DFT results

junction between In$_{0.3125}$Al$_{0.3125}$Ga$_{0.375}$As$_{0.5}$Sb$_{0.5}$ and In$_x$Al$_{1-x}$As (x = 0.875) (substrate: InP(110)) by HSE06 + spin-orbit coupling -> electron barrier from the first layer into the second -0.614 eV, hole barrier from the first layer into the second 0.298 eV, calculated first layer's gap 0.941 eV, calculated second layer's gap 0.625 eV